Calculated properties

Compound, Case, Theory, Remark, Result
OH-terminated α-cristobalite SiO₂(101) bearing 4.9 single Si–OH groups per square nanometer, "O atom (in Cl2HMoOS; bonded to Mo) of the adsorbed product of the step O-MoOCl3* + H2S → O-MoOCl2(SH)* + HCl (earlier: MoOCl4 binds at O-H and loses Cl as HCl), adsorbed at a surface density of 0.61 × 10¹⁴ per cm²", PBEsol ΔSCF on r2SCAN+rVV10 geometries, "its lab check passed, but had no case like this; the product may have lower forms", "core-level O 1s binding energy (from the vacuum level of the adsorbate-free surface, calibrated to one measured line) 537.89 eV; core-level O 1s binding-energy shift (relative to the substrate's own line) -0.05 eV"
Ir(111)-(2×2) with 0.25 ML of O in fcc sites, "surface O atom (bonded to N of the adsorbate; 1.9 Å above the adsorbate-free surface's top heavy atom) beside reacted NF3 (split into NO (with O from the slab, with no bond to the surface) and 3 × F (on Ir)), adsorbed at a surface density of 0.98 × 10¹⁴ per cm²", PBEsol ΔSCF on r2SCAN+rVV10 geometries, "its lab check passed, but had no case like this; other products may be lower", "core-level O 1s binding energy (from the Fermi level, calibrated to one measured line) 534.09 eV"
"hydroxylated monoclinic HfO2(-111), with 2.3 terminal OH and 2.3 bridging OH per nm²", "surface O atom (bonded to 3 Hf, and to W of the adsorbate; 1.1 Å below the adsorbate-free surface's top heavy atom) beside the adsorbed product of the step O-H* + WF6 → O-WF5* + HF, coverage 0.76 per nm²", HSE06 ΔSCF on r2SCAN+rVV10 geometries, "its lab check passed, but had no case like this; the product may have lower forms", "core-level O 1s binding energy (from the vacuum level of the adsorbate-free surface, calibrated to one measured line) 536.19 eV; core-level O 1s binding-energy shift (relative to the substrate's own line) 1.00 eV"
"hydroxylated α-Al2O3(0001), with 15.3 bridging OH per nm²", "O atom (in C12H27HfO3; bonded to C and Hf; accepting an H bond from O; O-C 1.41 Å, O-Hf 2.01 Å) of the adsorbed product of the step O-H* + Hf(OtBu)4 → O-Hf(OtBu)3* + tBuOH, coverage 0.73 per nm²", r2SCAN ΔSCF on r2SCAN+rVV10 geometries, "its lab check passed, but had no case like this; the product may have lower forms", "core-level O 1s binding energy (from the vacuum level of the adsorbate-free surface, calibrated to one measured line) 534.36 eV; core-level O 1s binding-energy shift (relative to the substrate's own line) 0.12 eV; initial-state part of the O 1s shift (relative to the substrate's own line) 0.24 eV; final-state (screening) part of the O 1s shift (relative to the substrate's own line) -0.12 eV"